{"formula": "trigonal Mn3Fe2Pt", "sg": "#156", "xc": "PET-OMat-S (machine-learned potential)", "remark": "not the ground state; without LO-TO splitting", "ω_max(Γ) [1/cm]": 257}